Computed values

crystal; symmetry; functional; lattice constant a [Å]; lattice constant b [Å]; lattice constant c [Å]; density [g/cm³]; mean distance to the nearest neighbour [Å]; shortest distance between two atoms [Å]
RuPtO₄; Cmmm, orthorhombic; DFT (PBE); 6.445; 6.450; 3.168; 9.084; 1.977; 1.953